DFT results

r2SCAN run on ScPd6Al (P4/mmm) finished: Al quadrupolar coupling constant CQ (absolute value) = 1.06 MHz, maximum aluminum nuclear quadrupole resonance (NQR) frequency = 0.318 MHz
r2SCAN run on orthorhombic Ti2PdAl (Cmmm) finished: Pd quadrupolar coupling constant CQ (absolute value) = 60.4 MHz, maximum palladium nuclear quadrupole resonance (NQR) frequency = 17.1 MHz, zz component of the Al electric-field-gradient tensor in its principal axis system = -2.40 ×10²¹ V/m², aluminum electric field gradient (EFG) asymmetry parameter = 0.17, Al quadrupolar coupling constant CQ (absolute value) = 8.52 MHz, maximum aluminum nuclear quadrupole resonance (NQR) frequency = 2.54 MHz
r2SCAN run on orthorhombic TiAl (titanium aluminide) (Pnma) finished: Al quadrupolar coupling constant CQ (absolute value) = 5.11 MHz, maximum aluminum nuclear quadrupole resonance (NQR) frequency = 1.48 MHz
r2SCAN run on Pd3In2As (Cmcm) finished: As quadrupolar coupling constant CQ (absolute value) = 80.1 MHz, maximum arsenic nuclear quadrupole resonance (NQR) frequency = 40.2 MHz
r2SCAN+rVV10 run on monoclinic Tl3CrSb2Te6 (C2/m) finished: Sb quadrupolar coupling constant CQ (absolute value) = 9.03 MHz, maximum antimony nuclear quadrupole resonance (NQR) frequency = 2.62 MHz
r2SCAN run on Zr2Cu2Zn (P4/mbm) finished: Cu quadrupolar coupling constant CQ (absolute value) = 11.2 MHz, maximum copper nuclear quadrupole resonance (NQR) frequency = 6.26 MHz, zz component of the Zn electric-field-gradient tensor in its principal axis system = 4.70 ×10²¹ V/m², zinc electric field gradient (EFG) asymmetry parameter = 0.00, Zn quadrupolar coupling constant CQ (absolute value) = 13.9 MHz, maximum zinc nuclear quadrupole resonance (NQR) frequency = 4.16 MHz
r2SCAN run on orthorhombic CsRbGa2As2O7 (Imm2) finished: Rb quadrupolar coupling constant CQ (absolute value) = 16.8 MHz, maximum rubidium nuclear quadrupole resonance (NQR) frequency = 8.48 MHz, zz component of the Ga electric-field-gradient tensor in its principal axis system = -2.69 ×10²¹ V/m², gallium electric field gradient (EFG) asymmetry parameter = 0.07, Ga quadrupolar coupling constant CQ (absolute value) = 11.1 MHz, maximum gallium nuclear quadrupole resonance (NQR) frequency = 5.57 MHz
r2SCAN run on trigonal CaMgPt2Si2 (P-3m1) finished: Mg quadrupolar coupling constant CQ (absolute value) = 3.86 MHz, maximum magnesium nuclear quadrupole resonance (NQR) frequency = 1.16 MHz, zz component of the Si electric-field-gradient tensor in its principal axis system = 5.46 ×10²¹ V/m², silicon electric field gradient (EFG) asymmetry parameter = 0.00
r2SCAN run on hexagonal CaLaNi2Sb2 (P6_3/mmc) finished: La quadrupolar coupling constant CQ (absolute value) = 20.2 MHz, maximum lanthanum nuclear quadrupole resonance (NQR) frequency = 4.34 MHz, zz component of the Ni electric-field-gradient tensor in its principal axis system = 2.56 ×10²¹ V/m², nickel electric field gradient (EFG) asymmetry parameter = 0.00, Ni quadrupolar coupling constant CQ (absolute value) = 10.0 MHz, maximum nickel nuclear quadrupole resonance (NQR) frequency = 5.01 MHz
r2SCAN+U run on tetragonal NaScVF6 (P4_2nm) finished: Sc quadrupolar coupling constant CQ (absolute value) = 9.71 MHz, maximum scandium nuclear quadrupole resonance (NQR) frequency = 1.94 MHz, zz component of the V electric-field-gradient tensor in its principal axis system = 1.00 ×10²¹ V/m², vanadium electric field gradient (EFG) asymmetry parameter = 0.39, V quadrupolar coupling constant CQ (absolute value) = 1.26 MHz, maximum vanadium nuclear quadrupole resonance (NQR) frequency = 0.265 MHz
r2SCAN run on monoclinic Ti8CuBi2 (C2/m) finished: Bi quadrupolar coupling constant CQ (absolute value) = 85.4 MHz, maximum bismuth nuclear quadrupole resonance (NQR) frequency = 14.0 MHz
r2SCAN run on orthorhombic Ca2Pd2Pt (Immm) finished: Pd quadrupolar coupling constant CQ (absolute value) = 183 MHz, maximum palladium nuclear quadrupole resonance (NQR) frequency = 53.9 MHz
r2SCAN run on tetragonal Ca5MgZn2 (I4/mcm) finished: Zn quadrupolar coupling constant CQ (absolute value) = 8.24 MHz, maximum zinc nuclear quadrupole resonance (NQR) frequency = 2.46 MHz
r2SCAN run on tetragonal La4Cu2N (I4/mmm) finished: N quadrupolar coupling constant CQ (absolute value) = 0.852 MHz, maximum nitrogen nuclear quadrupole resonance (NQR) frequency = 0.639 MHz
r2SCAN run on AlTi4N2S (P-6m2) finished: N quadrupolar coupling constant CQ (absolute value) = 0.082 MHz, maximum nitrogen nuclear quadrupole resonance (NQR) frequency = 0.062 MHz, zz component of the S electric-field-gradient tensor in its principal axis system = 3.66 ×10²¹ V/m², sulfur electric field gradient (EFG) asymmetry parameter = 0.00, S quadrupolar coupling constant CQ (absolute value) = 6.14 MHz, maximum sulfur nuclear quadrupole resonance (NQR) frequency = 3.07 MHz
r2SCAN run on orthorhombic NaCuTiO3 (Pnma) finished: Cu quadrupolar coupling constant CQ (absolute value) = 43.2 MHz, maximum copper nuclear quadrupole resonance (NQR) frequency = 21.6 MHz, zz component of the Ti electric-field-gradient tensor in its principal axis system = -2.56 ×10²¹ V/m², titanium electric field gradient (EFG) asymmetry parameter = 0.80, Ti quadrupolar coupling constant CQ (absolute value) = 15.3 MHz, maximum titanium nuclear quadrupole resonance (NQR) frequency = 3.06 MHz